Simulation summary

rev-vdW-DF2//r2SCAN+rVV10 predicts that 4-methylamino-3-penten-2-one adsorbed on α-cristobalite SiO2(101) with 4.9 single silanols per nm² (coverage 0.61 per nm², intact) (remark: the same calculation in r2SCAN+rVV10 missed its lab check) has an Ead (negative values indicate attraction to the surface) of -1.13 eV.
r2SCAN gives an O atom (neighbours Zn at 1.92 Å (which has 4 O), Zn at 1.96 Å (4 O), In at 2.27 Å (5 O), In at 2.27 Å (6 O); 2.49 Å from the defect) at an O vacancy (charge +2; the missing O was bonded to 2 In and 1 Zn; nearest metals In at 2.2 Å, Zn at 2.5 Å, Ga at 2.9 Å, In at 3.4 Å and Zn at 3.5 Å) in amorphous InGaZnO4 (cooled at 3 K/ps) (remark: such values missed their lab check; a learned potential made the glass; the sign means little, as η is near 1) a ¹⁷O QCC (C_Q) of 3.99 MHz and an asymmetry parameter of the nuclear quadrupole interaction of 0.97.
DD-r2SCAN predicts that a Cu interstitial defect in m-hafnia (net spin 0 μB at charge +1 and 1 μB at charge 0) (remark: one charge is never the lowest (negative U); such values missed their lab check) has a Franck-Condon photoionization energy for electron release from charge 0 of 2.38 eV.
RPBE//rev-vdW-DF2 gives NH2NH(a) → NH2(a) + NH(a) on the ruthenium (10-15) surface an activation energy from the adsorbed reactant of 0.59 eV.